Interstitial H (charge 0; as H on metal; nearest metals Zn at 1.8 Å, In at 2.4 Å, Zn at 2.6 Å, In at 2.7 Å and Zn at 2.8 Å) in InGaZnO$_4$ in a low-density amorphous state at 5.24 g/cm³ was studied in HSE06 (remark: not checked against measurements; a learned potential made the glass; the structure isn't a minimum in HSE06), where its energy relative to the mean of the two neighbouring charge states (positive if this form is never stable, counting only the hydride at -1) equals 2.02 eV.